DFT results

compound, symmetry, system, lab value, method, calculated VBM–CBM gap [eV]
WMoS3Se, Cm, "sheet, 1 layer", -, DFT (LDA), 1.6
Ge6Si5C, Cm, -, -, DFT (r2SCAN), 0.0
rutile TiO2(110) slab, -, 13.0 Å thin film, "bulk TiO2 (rutile, P42/mnm): band gap 3.0 eV (bulk)", DFT (r2SCAN), 2.5
Ga3Al2NP4(010) slab, "Cm, monoclinic", 5.6 Å thin film, -, DFT (r2SCAN), 1.0